Computed values

[MS1] 2H-NbS2, +1.5% uniaxial strain along [1-100]: density of states within about 0.2 eV of the Fermi level = 0.898 states/eV per atom
[rVV10] C6H2B2Cl2Se4 in P-1, no. 2, -1% biaxial strain in the (001) plane: volume = 19 Å³ per atom